Simulation summary

- ZnBe3Te4 in Cm: DFT (r2SCAN) density 5.20 g/cm3, E_coh 3.22 eV per atom
- Cu4S5 in R3m: r2SCAN+rVV10 density 4.57 g/cm3, decomposition energy (negative if stable) 32 meV per atom, E_coh 3.78 eV per atom, DOS at EF 0.34 per eV per atom